Computed values

monoclinic HfO2 [P21/c], C on O's site next to interstitial H, on the O site with 3 Hf neighbours at a mean 2.08 Å, net spin 0 μB at charge +3 and 1 μB at charge +2, in a metastable form at charge +3; r²SCAN (remark: it has rearranged away from the named sites; one charge is never the lowest (negative U); the carrier changes its orbital on the way; one vibration describes it poorly; the host also self-traps holes; such barriers missed their lab check, and real ones can be far lower); classical barrier to hole trapping by the defect in charge state +2, from configuration-coordinate curves: 0.05 eV